DFT results

ordered Rb$_4$Sn$_{0.5}$Ge$_{0.5}$S$_4$ (space group F-43m), +1.5% uniaxial strain along [001], other dimensions held; MACE-MPA-0 (machine-learned potential); E$_{strain}$: 0.453 meV per atom; uniaxial stress (+ tensile, − compressive): 0.265 GPa
tetragonal tungsten disilicide (space group I4/mmm); WC; minimum optical phonon frequency ω$_{min}$ at the Γ point (imaginary modes negative): 258.1 1/cm
chromium(II) oxide (space group P4$_2$/mmc), +1.6% biaxial strain in the (001) plane; r2SCAN (remark: doubtful); average electron effective mass: 0.99 m_e
LiCo3O6 (space group C2/m), -2% biaxial strain in the (001) plane; PET-OMat-S (machine-learned potential); E$_{strain}$: 8.185 meV per atom; average in-plane normal stress (+ tensile, − compressive): -6.431 GPa
S$_4$SnV (space group P2/m); PBE+D3(BJ); unit-cell edge length a: 5.414 Å; b: 3.446 Å; lattice constant c: 6.267 Å; ρ: 4.231 g cm⁻³; ⟨d$_{NN}$⟩: 2.411 Å; lattice angle β of the conventional cell: 90.69 °
antimony sulfide, two-dimensional (2D) nanosheet, +1% biaxial strain in its plane; PW91; E$_{strain}$: 1.255 meV per atom; average in-plane stress (tensile positive): 0.973 N/m
Cd$_3$Pb$_2$Pt$_3$ (space group Pmm2); LDA (remark: doubtful); density of states within about 0.2 eV of the Fermi energy: 0.365 states/eV per atom
ordered In$_{0.5}$Ga$_{0.25}$Al$_{0.25}$N (space group I-4); PBE0@PBE; calculated VBM–CBM gap: 2.6 eV